Calculated properties

compound  symmetry  system  functional  result
CsSiTe3  Cc  Bi replacing Te (site 2 of 6), site fraction 1/24  MS0  calculated occupied-unoccupied gap 0.415 eV
PtTa2Te3Se3  Cm  -  optPBE-vdW  N(E) within ~0.4 eV of EF 0.249 states/eV per atom